PBEsol run on KSn4P3O12 in R3c finished: theoretical band gap = 3.57 eV
HSE06@PBE run on SrCdF4(11-20) surface in R-3m, 4.0-Å-thick slab finished: theoretical band gap = 6.51 eV